Simulation summary

r²SCAN+rVV10//rev-vdW-DF2 run on dissociation of adsorbed SiH2I2 into adsorbed SiH2I and I on the Co/Si-terminated CoSi(100) surface (remark: the same calculation in rev-vdW-DF2 missed its lab check; it probably has a faster way to split; the slab's lower magnetic state isn't used) finished: energy of the activated complex relative to the reactant in the gas phase = -2.60 eV